First-principles data

| Compound | Case | Theory | Remark | Result |
|---|---|---|---|---|
| subsurface interstitial S under the Al-terminated RuAl(100) surface | 1.4 S atoms/nm², most stable site 2.15 to 4.3 Å deep | rev-vdW-DF2 | - | h_S above the clean-surface top atomic plane -4.16 angstrom; nearest S–Al separation 2.10 angstrom; nearest S–Ru separation 2.23 angstrom; net Bader charge of S -1.20 e |
| S_Cu in the outermost atomic layer of Cu(110) | - | rev-vdW-DF2 | metastable, as the impurity lies lower away from the site | h_S above the clean-surface top atomic plane 0.04 angstrom; off-centre displacement of the sulfur atom 0.04 angstrom; nearest S–Cu separation 2.50 angstrom; net Bader charge of S -0.65 e; largest shift in a host atom's position 0.05 angstrom |